Simulation summary

Pt2B [P63/mmc], Mg substituting for Pt, 1 in 16
functional: HSE06
density of electronic states g(E) within roughly 0.4 eV on either side of the Fermi level: 0.320 states/eV per atom

Bi2Te3-type In2Te3 [R-3m], Ta substituting for In, 25% Ta
functional: MS1
density of electronic states g(E) within roughly 0.4 eV on either side of the Fermi level: 0.498 states/eV per atom

Ba₂Ir₂BSn₂ [C2/m]
functional: PBEsol
density of electronic states g(E) within roughly 0.4 eV on either side of the Fermi level: 0.434 states/eV per atom

BaAg2GaSn [P4/nmm], Mg substituting for Sn, 12.5% Mg
functional: HSE06
density of electronic states g(E) within roughly 0.4 eV on either side of the Fermi level: 0.393 states/eV per atom

W2Rh3Zn [P4/mmm]
functional: r2SCAN+SOC
density of electronic states g(E) within roughly 0.4 eV on either side of the Fermi level: 0.531 states/eV per atom

Ni2SbTe3 [P-3m1]
functional: OFR2
density of electronic states g(E) within roughly 0.4 eV on either side of the Fermi level: 0.523 states/eV per atom

La₂AuZn₄Al₃ [P-4m2]
functional: HSE06
density of electronic states g(E) within roughly 0.4 eV on either side of the Fermi level: 0.396 states/eV per atom

MoCu5 [P4/mmm], Pd substituting for Cu (site 2 of 3), 1 in 45
functional: r2SCAN
remark: doubtful
density of electronic states g(E) within roughly 0.4 eV on either side of the Fermi level: 0.472 states/eV per atom